With derived from G₀W₀@r²SCAN (with r²SCAN's spin-orbit coupling added), we obtain for CdLi₄P₂ [R3m] a computed mismatch between 2.3 eV and the gap by G0W0 with spin-orbit coupling of 0.26 eV.